First-principles data

Crystal & System & Functional & Remark & Result \\
\hline
pristine copper (110) substrate & surface Cu atom (bonded to 7 Cu, and to Al of the adsorbate; level with the adsorbate-free surface's top heavy atom; one of 2 alike) beside the adsorbed product of the step AlMe3 → AlMe2* + Me*, at a coverage of 0.93/nm² & RPBE ΔSCF on r2SCAN+rVV10 geometries & its lab check passed, but had no case like this; the product may have lower forms & Cu 2p3/2 core-level binding energy relative to E$_F$ (calibrated against one experimental peak) 932.61 eV; ΔBE(Cu 2p3/2) vs. the substrate peak -0.20 eV \\
F at the coincidence interface of Ir(111) with N-terminated WC-type TaN(0001) & one solute atom per 1.02 nm², matched at 16:13 surface cells, rotated by 13.9°, TaN strained by 2.7% and 2.7% & RPBE & not checked against measurements; an idealized interface, with no sites tried inside the TaN & impurity segregation energy from substitutional solution in bulk iridium, energetically most favourable site (negative if bound) -3.43 eV \\
O vacancy with added H near the interface of monoclinic HfO$_2$(001) on amorphous SiO$_2$ & a-SiO$_2$ side of interface 1, d = 6.2 Å & r²SCAN & one site in one model; the passivant doesn't stay bonded at the defect; this method missed its lab check & bond length O-H (q = +3) 0.982 angstrom; harmonic O-H stretch wavenumber, charge state +3 3442 cm-1; anharmonic O-H stretch wavenumber, charge state +3 3190 cm-1; harmonic O–²H stretching frequency, charge state +3 2506 cm-1; anharmonic O-D stretch wavenumber at charge state +3 2373 cm-1 \\
SiH2(NEt2)2 adsorbed on bare β-Si3N4(0001) & molecular adsorbate, areal density 0.67 nm⁻² & rev-vdW-DF2//r2SCAN+rVV10 & not checked against measurements; partly dissociated, with a bond stretched by over 18%; the surface is metastable, as it has a lower form; at best metastable, as a reacted form is lower in r2SCAN+rVV10 & adsorption energy, negative when adsorption is favourable -4.23 eV \\